DFT results

NiSi₆ [No. 164] was studied in DFT (r2SCAN), where its density equals 3.24 g/cm³, its energy above competing phases equals 114 meV/atom, its cohesive energy equals 4.70 eV/atom and its states at Fermi level equals 0.26 per eV per atom.
Tc₄C [No. 164] was studied in r2SCAN+rVV10, where its density equals 10.70 g/cm³, its energy above competing phases equals 186 meV/atom, its cohesive energy equals 6.72 eV/atom and its states at Fermi level equals 0.64 per eV per atom.
Within DFT (r2SCAN), Pb₅In₂Zr₂C [No. 166] is found to have a density of 9.65 g/cm³, a cohesive energy of 4.09 eV/atom and a states at Fermi level of 0.397 per eV per atom.
Within DFT (r2SCAN), FeGeSe₂ [No. 39] is found to have a density of 4.97 g/cm³ and a cohesive energy of 3.67 eV/atom.
Within r2SCAN+rVV10, PdCs₂Cl₆ [No. 139] is found to have a density of 3.84 g/cm³, an energy above competing phases of 113 meV/atom and a cohesive energy of 2.96 eV/atom.
Na5SnSb [R3m] was studied in DFT (PBE), where its density equals 3.05 g/cm³, its energy above competing phases equals 99 meV/atom, its cohesive energy equals 1.85 eV/atom and its states at Fermi level equals 0.40 per eV per atom.
Within r2SCAN+rVV10, BiNiLa [No. 216] is found to have a density of 9.09 g/cm³ and a cohesive energy of 4.66 eV/atom.
Within DFT (r2SCAN), Na2CuAlAs2 [Ibam] is found to have a density of 4.07 g/cm³, an energy above competing phases of -19 meV/atom and a cohesive energy of 3.12 eV/atom.
GaBa₂LiO₄ [No. 36] was studied in DFT (r2SCAN), where its density equals 5.57 g/cm³, its energy above competing phases equals 25 meV/atom and its cohesive energy equals 5.01 eV/atom.
Within DFT (r2SCAN), Be₄Co [No. 164] is found to have a density of 3.59 g/cm³, an energy above competing phases of 227 meV/atom, a cohesive energy of 3.94 eV/atom and a states at Fermi level of 0.39 per eV per atom.
Within DFT (r2SCAN), ordered BSe₀.₅S₀.₅ [No. 166] is found to have a density of 3.49 g/cm³ and a cohesive energy of 4.78 eV/atom.
Within DFT (r2SCAN), Ga₂InLuO₆ [No. 157] is found to have a density of 7.49 g/cm³, an energy above competing phases of 33 meV/atom and a cohesive energy of 5.41 eV/atom.